Simulation summary

With PBEsol ΔSCF on r2SCAN+rVV10 geometries, we obtain for a surface Si atom (bonded to 3 Si, and to C of the adsorbate; 0.2 Å below the adsorbate-free surface's top heavy atom) beside reacted AlMeCl2 (split into AlCl2 (on Si) and CH3 (on Si)) on clean Si(100)-p(2×2) with buckled dimers (θ = 0.85 nm⁻²) (remark: its lab check passed, but had no case like this; other products may be lower) a BE(Si 2p3/2) relative to E_vac of the surface prior to adsorption (single-line experimental calibration) of 104.55 eV and a Si 2p3/2 binding energy shift relative to the substrate peak of 0.21 eV.